MACE-MPA-0 (machine-learned potential) predicts that rhombohedral Hf-Zn compound Hf6Zn7 (R-3m, #166) has a ΔEf of -0.19 eV atom⁻¹. GGA-PBEsol predicts that rhombohedral Hf6NO (R-3, #148) has a ΔEf of -1.22 eV atom⁻¹. r²SCAN gives Ag2Pd3Sn (C2/m) a ΔEf of -0.31 eV atom⁻¹. r²SCAN+D3(BJ) predicts that triclinic C14H10Al2Cl4O4 (P-1, #2) has a ΔEf of -0.68 eV atom⁻¹. r²SCAN gives tetragonal Ta-Co-Al compound TaCo4Al5 (P4/mmm, #123) a ΔEf of -0.49 eV atom⁻¹. OFR2 gives rhombohedral Sc-Pd-Zn-In compound Sc2Pd4ZnIn (R-3m, #166) (remark: doubtful: it includes the strain energy of another functional's geometry) a ΔEf of -0.80 eV atom⁻¹. r²SCAN predicts that trigonal scandium nitride (Sc6N) (P-31m, #162) has a ΔEf of -0.56 eV atom⁻¹. r²SCAN+SOC gives tetragonal Hf-Ru-Rh compound Hf6RuRh (I4/mmm, #139) a ΔEf of -0.41 eV atom⁻¹. LDA gives orthorhombic Zr-Ni-Pt compound Zr2NiPt (Pmc21, #26) (remark: doubtful: it includes the strain energy of another functional's geometry) a ΔEf of -0.77 eV atom⁻¹. SOGGA predicts that orthorhombic Pb2Sn4BeCdTe8 (Fmmm, #69) has a ΔEf of -0.22 eV atom⁻¹. LAK predicts that orthorhombic Mg-Sc-Pt-Ga compound MgScPt4Ga2 (Amm2, #38) (remark: doubtful: it includes the strain energy of another functional's geometry) has a ΔEf of -0.91 eV atom⁻¹. PET-OMAD-S (machine-learned potential) predicts that tetragonal Sc-Au-Pb compound ScAuPb5 (P4/mmm, #123) has a ΔEf of -0.04 eV atom⁻¹. r²SCAN predicts that MgCd5O6 (P31m) has a ΔEf of -1.47 eV atom⁻¹. r²SCAN+SOC gives monoclinic Pd-Sn compound Pd7Sn3 (C2/m, #12) (remark: doubtful: it includes the strain energy of another functional's geometry) a ΔEf of -0.48 eV atom⁻¹. r²SCAN predicts that ScCo2Sn (Pm-3m) (remark: doubtful) has a ΔEf of -0.21 eV atom⁻¹. HSE predicts that tetragonal Zn2MgSi2O7 (P-421m, #113) (remark: doubtful: it includes the strain energy of another functional's geometry) has a ΔEf of -2.29 eV atom⁻¹.